With PBEsol+DMFT, we obtain for MoPt3Si5 (space group P3m1) a largest lasting moment of a d shell in the paramagnet of 0.342 μB, a largest instantaneous moment of a d shell of 1.847 μB and a mass enhancement of the quasiparticles of 1.137.

With PBEsol+DMFT, we obtain for TaTiCo3Cu (space group R3m) a largest lasting moment of a d shell in the paramagnet of 0.259 μB, a largest instantaneous moment of a d shell of 1.627 μB and a mass enhancement of the quasiparticles of 1.380.

With PBEsol+DMFT, we obtain for Sc3Fe2RuSi3 (space group Amm2) ((001)-plane biaxial strain: -3.6%, cell clamped out of plane) a largest lasting moment of a d shell in the paramagnet of 0.276 μB, a largest instantaneous moment of a d shell of 1.691 μB and a mass enhancement of the quasiparticles of 1.380.

With PBEsol+DMFT, we obtain for Mn3FePd4 (space group P2/m) a largest lasting moment of a d shell in the paramagnet of 3.938 μB and a largest instantaneous moment of a d shell of 4.028 μB.

Calculations on Co2VSi2 (space group I4/mmm) (lattice fixed to that of Co2ZrSi2) with PBEsol+DMFT yield a largest lasting moment of a d shell in the paramagnet of 1.781 μB, a largest instantaneous moment of a d shell of 2.536 μB and a mass enhancement of the quasiparticles of 2.733.

Calculations on FePt3Ni2 (space group P-1) (P-1 configuration) with PBEsol+DMFT yield a largest lasting moment of a d shell in the paramagnet of 2.837 μB and a largest instantaneous moment of a d shell of 2.991 μB.

With PBEsol+DMFT, we obtain for Pb2NbIrO6 (space group Fm-3m) (lattice fixed to that of Ba2NbIrO6) a largest lasting moment of a d shell in the paramagnet of 0.068 μB and a largest instantaneous moment of a d shell of 1.415 μB.

Calculations on Ti4AlC2N3 (space group R3m) with PBEsol+DMFT yield a largest lasting moment of a d shell in the paramagnet of 0.153 μB, a largest instantaneous moment of a d shell of 1.485 μB and a mass enhancement of the quasiparticles of 1.167.

Calculations on NiPt (space group Pmma) (pressure: 9 GPa) with PBEsol+DMFT yield a largest lasting moment of a d shell in the paramagnet of 0.311 μB, a largest instantaneous moment of a d shell of 1.059 μB and a mass enhancement of the quasiparticles of 1.595.

With PBEsol+DMFT, we obtain for VCu3 (space group Pm-3m) a largest lasting moment of a d shell in the paramagnet of 2.958 μB and a largest instantaneous moment of a d shell of 3.232 μB.

Calculations on AuAlTiSe4 (space group I-4) with PBEsol+DMFT yield a largest lasting moment of a d shell in the paramagnet of 0.036 μB and a largest instantaneous moment of a d shell of 1.491 μB.

Calculations on cubic SrVO3 (space group Pm-3m) (+2.25% shear strain between [110] and [001]) with PBEsol+DMFT yield a largest lasting moment of a d shell in the paramagnet of 0.402 μB, a largest instantaneous moment of a d shell of 1.576 μB and a mass enhancement of the quasiparticles of 1.637.